Computed values

According to ωB97X-D3(BJ), gaseous ScOBr⁻ (doublet, anion of: bromooxoscandium) has an ω_1 (harmonic, 3 modes in ascending order) of 139 cm⁻¹, an ω_2 (harmonic, 3 modes in ascending order) of 260 cm⁻¹ and an ω_3 (harmonic, 3 modes in ascending order) of 946 cm⁻¹.
At the PBEsol ΔSCF on HSE06 geometries level, an O atom (bonded to 2 Si at 1.60 Å with an angle of 152°; 3.9 Å from the defect's centre; 2.6 Å into the amorphous SiO2 from the interface) at an O vacancy (charge 0; 3.9 Å into the amorphous SiO2 from the interface) in a stack of Si(001)–SiO2 interface (remark: atoms' shifts narrowly missed their lab check; one small model of the interface) shows a change in the same atom's O 1s binding energy on introducing the defect of -0.09 eV, an O 1s core-level shift in the initial-state approximation, with respect to the same atom in the absence of the defect of -0.12 eV and an O 1s chemical shift due to final-state effects, relative to the same atom in the defect-free system of 0.03 eV.
At the unimolecular rate theory on CCSD(T)//PBE0-D3(BJ) level, gaseous Al(N(CH3)2)2Cp (10 Pa in 100 Pa N2) (remark: the same calculation in ωB97M-V missed its lab check on main-group rates) shows a log10 of the total rate of unimolecular breakdown in one step, in s⁻¹, at 100 °C of -12.0, a log10 of the total rate of unimolecular breakdown in one step, in s⁻¹, at 200 °C of -6.7, a log10 of the total rate of unimolecular breakdown in one step, in s⁻¹, at 300 °C of -3.2, a log10 of the total rate of unimolecular breakdown in one step, in s⁻¹, at 400 °C of -0.7 and a T(k_tot = 0.01 s⁻¹) for one-step unimolecular decomposition of 345 °C.
At the r²SCAN level, interstitial H in non-crystalline Ga-Zn oxide of metal ratio Ga:Zn = 5:1 (H attached to Ga at a distance of 1.55 Å, q = -1, no O closer to H than the one at 2.67 Å) (remark: a learned potential made the glass; this method's wavenumbers just missed their lab check) shows a top harmonic frequency among the H vibrations of 1940 cm⁻¹ and a Bader charge of the hydrogen atom of -0.40 e.